First-principles data

At the GGA-PBEsol level, the (110) facet of YAlC (Cmcm) (film 16.2 angstroms in thickness) shows a DOS near EF (about ±0.2 eV) of 0.403 states/eV per atom.
According to HSE, Ti₅TaIn₄ (P4/mmm) has a DOS near EF (about ±0.2 eV) of 0.497 states/eV per atom.
At the r2SCAN+D3(BJ) level, the (11-20) surface of Hf2ZrNbN4 (R-3m) (6.3 Å film) shows a DOS near EF (about ±0.2 eV) of 0.499 states/eV per atom.
According to r²SCAN, the (111) facet of Sc₃Ga (Pm-3m) (film 10.0 angstroms in thickness) has a DOS near EF (about ±0.2 eV) of 1.446 states/eV per atom.
At the LDA level, the (100) surface of Nb6MoCr (I4/mmm) (11.3 Å film) shows a DOS near EF (about ±0.2 eV) of 1.108 states/eV per atom.
At the AM05 level, the (001) facet of CaGa₂Sn (Pnma) (film 11.3 angstroms in thickness) (remark: doubtful) shows a DOS near EF (about ±0.2 eV) of 0.407 states/eV per atom.
At the HSEsol level, the (100) surface of VPd7 (I4/mmm) (3.9 Å film) shows a DOS near EF (about ±0.2 eV) of 0.458 states/eV per atom.
According to r²SCAN, UCoAs₂ (P4/nmm) has a DOS near EF (about ±0.2 eV) of 0.864 states/eV per atom, an electron spin polarization in an energy window around EF of 62.69 % and a max. atomic spin moment ms of 1.642 Bohr magnetons.